an N vacancy near the interface of SiO2 on the polar faces of GaN, 5.9 Å into the GaN from interface 2, the N face, (000-1), of GaN against SiO2, at a site bonded to 4 Ga / TASK (remark: one site in one model; not converged with the cell's size; the same calculation in HSE06 missed its lab check) / transition level above valence band of GaN (+3/+1) 0.03 eV